TiSnBa2O6 (Fm-3m, No. 225) | PBE0 | calculated widest gap near the Fermi level 4.943 eV | calculated gap between filled and empty levels 4.943 eV
NiAs-type NiS, (11-20) facet, 5.1 Å thin film | PBE | density of states within about 0.4 eV of the Fermi level 0.838 states/eV per atom
Al2Ga3AsSb4 (Imm2, No. 44), (100) facet, 4.3 Å thin film | LDA (remark: doubtful: it includes the strain energy of another functional's geometry) | surface energy 0.61 J/m2
CaC2 (I4/mmm), (001) surface, 15.8 Å film | HSE06 | calculated band gap 2.88 eV
CoVSi (F-43m, No. 216), (110) facet, 5.7 Å thin film | PBE | mean distance to the nearest neighbour 2.277 Å | distance between the film's outermost nuclei 3.747 Å | shortest distance between two atoms 2.256 Å
Cu3Ni (Pmmm, No. 47) | PBEsol (remark: doubtful) | density of states within about 0.2 eV of the Fermi level 0.537 states/eV per atom
TlMgLi2 (Fm-3m, No. 225), (110) facet, 9.4 Å thin film | PBE | density of states within about 0.2 eV of the Fermi level 0.418 states/eV per atom
Li4CaN2 (I41/amd), (110) surface, 4.0 Å film | PBEsol | mean distance to the nearest neighbour 1.925 Å | distance between the film's outermost nuclei 5.138 Å | shortest distance between two atoms 1.776 Å
In2BAlN4 (I-4) | PBE0+D4 | calculated band gap 3.24 eV
GaYIn2Sc4N8 (Immm, No. 71) | PET-OMAD-S+D3(BJ) (machine-learned potential) | volume 11.5 Å³/atom
ordered AlAs0.5P0.5 (P-4m2, No. 115) | r2SCAN | volume 21.6 Å³/atom
Ga2InYO6 (R3, No. 146) | PBE | mean electron effective mass 0.28 m_e
CrGaO3 (R3c) | LAK | largest spin moment on one atom 2.898 μB
CdCl2 (C2/m, No. 12), zinc substituting for cadmium, substitution level 1/12 | PET-OMat-S+D3(BJ) (machine-learned potential) | substitution energy 0.11 eV
hexagonal close-packed Ru, (0001) facet, 10.6 Å thin film | PBE | work function 4.94 eV; vs measured: work function 5.4 eV (hcp, single crystal, (0001) face)
MoTaS4 (P-6m2, No. 187), rhenium substituting for molybdenum, -1.2% (0001) epitaxial strain, dopant fraction 1/4 | PBE+D3(BJ) | substitution energy 1.26 eV